ThCoSb in F-43m
functional: r²SCAN shifted to the HSE06 gap + SOC
absorption coefficient at 589 nm from direct transitions: 55 per μm
maximum theoretical PV efficiency for a 0.5-micrometer-thick absorber (direct absorption only): 17.8 %

Fr₂PbCl₆ in Fm-3m
functional: r²SCAN+rVV10 shifted to the HSE06 gap
absorption coefficient at 589 nm from direct transitions: 0.00 per μm
maximum theoretical PV efficiency for a 0.5-micrometer-thick absorber (direct absorption only): 7.3 %

BiIrTe in P213
functional: r²SCAN shifted to the HSE06 gap
absorption coefficient at 589 nm from direct transitions: 47 per μm
maximum theoretical PV efficiency for a 0.5-micrometer-thick absorber (direct absorption only): 23.8 %

Rb₃BiSe₃ in P2₁3
functional: r²SCAN shifted to the HSE06 gap + SOC
absorption coefficient at 589 nm from direct transitions: 0.00 per μm
maximum theoretical PV efficiency for a 0.5-micrometer-thick absorber (direct absorption only): 11.0 %